First-principles data

clean rutile TiO2 (110) surface, ordered monolayer of the alcohol C18H38O (R-OH → RO* + H*, R = octadecyl, H* on a surface anion), 5.23 molecules/nm², 2 per cell by optB88-vdW on rev-vdW-DF2 geometries (remark: this kind of calculation missed its lab check; sensitive to the slab's thickness; such changes were mostly too negative; not every molecule is bonded to the surface; protons moved, so the layer isn't quite the equation's product) => change in work function on coating (the step in the vacuum level, with no band bending) -1.64 eV
(0001) face of beta-Si3N4 carrying 6.0 NH2 and 6.0 NH groups per square nanometer, etch step (*N)2(*NH)Si(CH3) + HF(g) + H2O(g) → (*N)2SiF(CH3)···*NH2 + H2O(g) (HF adding across the Si-N back bond (to *NH), with H2O as the proton's relay), 1.50 nm² supercell by rev-vdW-DF2//r²SCAN+rVV10 (remark: not checked against measurements; a better way to the gas may need less) => desorption energy of the gaseous product 0.67 eV